With r²SCAN on HSE06 geometries, we obtain for W on In's site next to a vacancy of Zn in InGaZnO4 (P2/m) (Ga and Zn ordered in rows, charge +2, spin 1/2, on the In site with 6 O at a mean 2.19 Å, about C1 symmetry) (remark: not fully relaxed) a net spin on all the Ga atoms of -0.02 electrons, a net spin on all the In atoms of 0.00 electrons, a net spin on all the O atoms of 1.00 electrons, a net spin on all the W atoms of 0.00 electrons and a net spin on all the Zn atoms of 0.02 electrons.